With DFT (r2SCAN), we obtain for interstitial F at the coincidence interface of RuAl(110) with O-terminated α-quartz SiO2(0001) (A = 1.26 nm² per solute, coincidence lattice of 10:6 surface meshes, azimuthal rotation 0°, SiO2 strained by 1.1% and -1%) (remark: not checked against measurements; an idealized interface, with no sites tried inside the SiO2; the partner has distorted; may not be fully relaxed; the host has moments that may be an artifact; the interface was relaxed in a higher electronic state) a segregation energy from an interstitial site in bulk RuAl (negative if bound) (most stable site) of -5.14 eV.